First-principles data

Compound & Case & Functional & Remark & Solution energy per In, taking up bixbyite In$_{2}$O$_{3}$ and giving off monoclinic ZrO$_{2}$ [eV per In] \\
\hline
Pca2_1 ZrO$_{2}$ (001) slab in vacuum (6 cation layers) & polar axis c, each 1 by 2 cell of 53 Å² takes up 2 OH⁻ on the positive face and as many H⁺ on the negative, and has 1 O vacancy plus mid-film doping with 2 In for Zr & LDA on r2SCAN+rVV10 geometries & not checked against measurements; includes a rearrangement of a face & 0.265 \\